Ni1 Pb3 Y5 (P63/mcm, No. 193), neutral V_Pb center, 36-atom cell / HSE / density of states within about 0.4 eV of the Fermi level: 0.574 states/eV per atom
Ba1 Pt2 Zn4, (100)-cut slab, about 8 Å thick (on the ordered crystal's own axes), with Cd for the outermost Zn / GAM / density of states within about 0.2 eV of the Fermi level: 0.363 states/eV per atom
TiMoCu (P4/nmm) / MACE-MPA-0 (machine-learned potential) / formation energy: -0.16 eV per atom
B2 In1 Ta3 (P63/mmc, No. 194), Nb_Ta center (3-fold site), 1 in 18 / HSE / density of states within about 0.4 eV of the Fermi level: 0.228 states/eV per atom
Ag2 Au1 Se4 Si1 (I-42m, No. 121), Al_Si center, 1 in 4 / r2SCAN+SOC (remark: doubtful: it includes the strain energy of another functional's geometry) / substitution energy: -0.74 eV
As1 Cu1 Se1 (Pnma, No. 62), neutral V_Cu center, 24-atom cell, from the pure elements / vdW-DF-C09 / formation energy: -0.14 eV
Fe1 Li1 O3 (Pnna, No. 52) / r2SCAN+rVV10 (remark: not the ground state) / density of states within about 0.4 eV of the Fermi level: 0.080 states/eV per atom / spin polarisation near the Fermi level: -87.78 % / largest spin moment on one atom: 2.303 μB
ilmenite ZnSnO3, Fe_Sn center, 1 in 8 / mBEEF (remark: doubtful: the run may have ended in a false, metastable or unconverged electronic or spin state) / net spin moment of the cell: 2 μB / largest spin moment on one atom: 1.779 μB